Within ωB97X-D3(BJ), the vapor-phase conversion of CoH(PF3)3 into CoH(SiH3)2(PF3)3 via Si2H6 oxidative addition is found to have a Hirshfeld charge on the Co in the product of -0.29 e.
Within r2SCAN+rVV10//rev-vdW-DF2, MoO2Br2 on B-precovered Mo(110) (23.2 B/nm²) (1.12 nm² cell) (remark: the same calculation in rev-vdW-DF2 missed its lab check on clean surfaces; a ligand has nearly left the adsorbed molecule) is found to have an adsorption energy (negative if bound) of -2.10 eV.
The reaction Si-H* + Cu(acac)2 → Si-Cu(acac)* + Hacac (ligand exchange on a hydrogen-ended surface) on Si(100)-2×1 with both atoms of every dimer capped by a single H (1.18 nm² cell) was studied in rev-vdW-DF2//r2SCAN+rVV10 (remark: not checked against measurements), where its adsorption energy before reaction (negative if bound) equals -0.67 eV, its reaction energy (from the separated reactants to the separated products) equals 0.15 eV, its reaction energy (from the separated reactants to the adsorbed products, before desorption) equals -0.47 eV and its desorption energy of the gaseous product equals 0.63 eV.
Within r2SCAN on HSE06 geometries, a Ru-for-Ti substitution (Ru_Ti) in tetragonal STO (I4/mcm, No. 140) (charge 0, spin 1, about C1 symmetry, nucleus: Ru with 6 O at 1.90 to 2.01 Å, part of the defect and with the most spin) (remark: not checked against measurements; some of the distortion may be the host's own) is found to have a quadrupole coupling eQVzz/h of ¹⁰¹Ru of 92.7 MHz.
Within rev-vdW-DF2, an ordered monolayer of the alcohol C10H5F17O (R-OH → RO* + H*, R = 1H,1H,2H,2H-perfluorodecyl, H* on a surface anion) on clean rutile TiO2 (110) surface (3.49 molecules per nm², 2 per cell) (remark: sensitive to the slab's thickness; protons moved, so the layer isn't quite the equation's product) is found to have a number of gauche bonds in the tails of 1 per cell, a mean number of bonds to the surface of 1 per molecule and a mean bond length from the molecule's O to the surface's Ti of 2.08 Å.
Within PBEsol ΔSCF on r2SCAN+rVV10 geometries, a C atom (in C4H10AlO; bonded to 3 H and C; one of 2 alike) of the adsorbed product of the step O-H* + AlMe2(OiPr) → O-AlMe(OiPr)* + CH4 on hydroxylated wurtzite ZnO(10-10) with 3.0 on-top OH, 3.0 μ-OH and 3.0 H2O per square nanometre (coverage 0.75 per nm²) (remark: not checked against measurements; the product may have lower forms) is found to have a core-level C 1s binding-energy shift (relative to C bonded to 3 H and C in gaseous AlMe2(OiPr)) of -1.06 eV.
The reaction Hf-O + HBr → Hf-Br + H-O of one molecule with one Hf-O bond in vitreous Hf2Si2O5N2 (mean over 3 typical bonds) was studied in r2SCAN on r2SCAN+rVV10 geometries (remark: the same calculation in r2SCAN+rVV10 missed its lab check on reaction energies; a learned potential made the glass; the search is unsure in glasses with a metal; many such bonds gave no path; at some sites the attacked bond doesn't fully break), where its reaction energy (from the free gas and the empty glass, negative if favourable) equals 2.01 eV.
Within DD-PBE0 on HSE06 geometries, the complex formed by a N-for-O substitution and a N-for-O substitution (N_O–N_O) in α-quartz germania (P3121, No. 152) (charge +1, spin 1/2, about C1 symmetry) is found to have a net spin on all the Ge atoms of 0.01 electrons, a net spin on all the N atoms of 0.95 electrons and a net spin on all the O atoms of 0.04 electrons.
Within r2SCAN meta-GGA, an extra C atom in amorphous Al60Ti40 (mean over cells, at the highest saddle of the easiest endless path) (remark: a learned potential made the glass) is found to have a distance from C to the nearest host atom of 1.97 Å and a coordination number of C of 4.3.
the reaction N2H4* → 2 NH2* on Ir(111) precovered with 7.8 F per nm² (1.03 nm² cell) was studied in harmonic transition-state theory on rev-vdW-DF2 (remark: this method missed its lab check on clean surfaces' barriers), where its log10 of the forward rate constant in s⁻¹ (200 °C) equals 6.8, its log10 of the forward rate constant in s⁻¹ (300 °C) equals 8.0, its log10 of the forward rate constant in s⁻¹ (400 °C) equals 9.0 and its log10 of the backward rate constant in s⁻¹ (300 °C, per site at unit coverages) equals 6.6.
Si on In's site next to a vacancy of P in zinc-blende InP (F-43m) (charge 0, Cs symmetry, local vibrational mode: the highest of 6) was studied in r2SCAN meta-GGA, where its isotope shift of the harmonic wavenumber (³⁰Si in place of ²⁸Si at the defect's Si) equals -4.9 cm-1.
Within DD-r2SCAN, a Fe-for-Zr substitution (Fe_Zr) in monoclinic zirconium dioxide (net spin 4 μB at charge 0 and 5 μB at charge -1) (remark: the spin is unsure) is found to have a mass-weighted displacement ΔQ between the charge states (0/-1) of 2.33 amu^½ Å and a largest displacement of an atom between the charge states (0/-1) of 0.22 Å.